DFT results

Compound	Theory	Remark	Density of the insulating layer [g/cm3]	High-frequency dielectric constant of the insulator
a-La₀.₉Hf₀.₁O₁.₅₅ on SiGe	r2SCAN	a learned potential made the glass; this method failed its lab check	6.406	4.188
a-Si₀.₆Er₀.₄O₁.₈ on monolayer MoS₂	r2SCAN	a learned potential made the glass; this method failed its lab check	4.828	2.754
a-Zr₀.₆Hf₀.₄O₂ on Ge	r2SCAN	a learned potential made the glass; this method failed its lab check	6.857	4.459
amorphous Hf0.9Si0.1O2 on Ge7Sn	r2SCAN	a learned potential made the glass; this method failed its lab check	8.129	3.819
amorphous Ga0.6Hf0.4O1.7 on 4H-SiC	r2SCAN	a learned potential made the glass	6.637	3.591
a-Si₂Tm₂O₇ on 4H-SiC	r2SCAN	a learned potential made the glass	5.554	2.882
a-Hf₀.₈B₀.₂O₁.₉ on Si	r2SCAN	a learned potential made the glass; this method failed its lab check	7.799	3.772
a-Ta₀.₈Hf₀.₂O₂.₀₆N₀.₂₃ on 4H-SiC	r2SCAN	a learned potential made the glass	7.377	4.130